Calculated properties

* AlIn5As3Sb3 (space group No. 6), neutral missing In atom (v_In) (site 1 of 5), 24-site supercell, all Δμ = 0 relative to the elemental phases: PET-OMat-S (machine-learned potential) defect formation energy 2.47 eV
* Ca5GaGe2 (space group I4/mcm), neutral Ge-on-Ga antisite, 32-atom cell, from the pure elements: hybrid DFT (HSE06) (remark: doubtful: it includes the strain energy of another functional's geometry) defect formation energy -0.87 eV
* intermetallic AuCu2Sn3 (space group No. 164): hybrid DFT (HSE06) electronic density of states near the Fermi level (within about 0.4 eV) 0.267 states/eV per atom
* intermetallic V2MoRu3 (space group No. 123), neutral missing Ru atom (Va_Ru) (14-fold site), calculated in a cell of 24 atoms: hybrid DFT (HSE06) electronic density of states near the Fermi level (within about 0.4 eV) 0.632 states/eV per atom